Calculated properties

Within rev-vdW-DF2, the formation of SiH2CH3* and an adsorbed hydrogen atom from SiH3CH3* on silicon-terminated C49-type TiSi2(021) (Miller indices for a < c < b) (remark: DFT didn't follow the whole path) is found to have a breaking Si-H bond distance at the TS of 1.90 Å, a TS imaginary mode frequency with a frozen slab (absolute value) of 242 1/cm, a transition-state net Bader charge of the adsorbate of -0.56 e and a zero-point vibrational energy correction to the forward reaction barrier of -0.07 eV.

Within rev-vdW-DF2, the reaction SiHI2* → SiI2* + H* on Ni/Si-terminated NiSi(010) (axes b < a < c) (remark: the barrier may be far too high, as the path may not begin at the reactant's lowest pose) is found to have a breaking Si-H bond distance at the TS of 2.03 Å, a TS imaginary mode frequency with a frozen slab (absolute value) of 363 1/cm, a transition-state net Bader charge of the adsorbate of -0.68 e and a zero-point vibrational energy correction to the forward reaction barrier of -0.05 eV.

the decomposition of adsorbed SiH2CH3 to adsorbed SiHCH3 and adsorbed H on the silicon-terminated (10-11) face of hexagonal MoSi2 was studied in rev-vdW-DF2, where its breaking Si-H bond distance at the TS equals 1.86 Å, its TS imaginary mode frequency with a frozen slab (absolute value) equals 406 1/cm, its transition-state net Bader charge of the adsorbate equals -0.06 e and its zero-point vibrational energy correction to the forward reaction barrier equals -0.06 eV.